Calculations on La8Zn (space group I4/mmm) with vdW-DF yield a DOS within ~0.2 eV of EF of 1.505 states/eV per atom. Calculations on rhenium substituting for gallium in L21 Co2MnGa (25% Re) with N12 yield a DOS within ~0.4 eV of EF of 0.585 states/eV per atom, a spin polarization near EF of 37.45 %, a net spin magnetization integrated over the cell of 19.84 Bohr magnetons and a largest single-site spin moment (m_max) of 3.136 Bohr magnetons. Calculations on a (100) slab of MgHfBi (space group P4/nmm) (6.5 Å film) with HISS+SOC yield a DOS within ~0.2 eV of EF of 0.404 states/eV per atom. Calculations on N substituting for P (next to 3 Nb and 3 Ta) in TaNbMoP3 (space group P3m1) (1 in 12) with PBEsol yield a DOS within ~0.4 eV of EF of 0.358 states/eV per atom. With r2SCAN, we obtain for the neutral phosphorus vacancy (site 5 of 5) in Ba2P7Br (space group P21/m) (40-atom cell) a mean outward NN displacement Δr around the defect of 0.235 Å and a maximum displacement of a host atom from its unrelaxed position of 0.275 Å. Calculations on a neutral Co vacancy in Fe3Co (space group P4/nmm) (32-atom cell) with r2SCAN yield a mean outward NN displacement Δr around the defect of -0.075 Å and a maximum displacement of a host atom from its unrelaxed position of 0.079 Å. With PBEsol, we obtain for Pt3AgGa2 (space group P4/mmm) a volume per atom of 14.9 Å³ per atom. With PBEsol, we obtain for the neutral scandium vacancy in MgSc2InN (space group P4/mmm) (30-atom cell) a DOS within ~0.4 eV of EF of 0.374 states/eV per atom. With LDA, we obtain for a neutral Bi vacancy in Cs2LiBi (space group Cmcm) (32-atom cell) a calculated gap between the highest occupied and lowest unoccupied levels of 0.000 eV. Calculations on a neutral Hf vacancy (site 3 of 3) in Hf3VC2As2 (space group P3m1) (32-atom cell) with r²SCAN+SOC yield a DOS within ~0.4 eV of EF of 0.444 states/eV per atom. Calculations on a (100) slab of Mn2CrGeN (space group I4/mcm) (5.2 Å film) with r2SCAN yield a net magnetic moment μ of 1.57 μB per atom. With vdW-DF2, we obtain for NaMg2AlS4 (space group I-42m) a ΔHf of -1.64 eV per atom.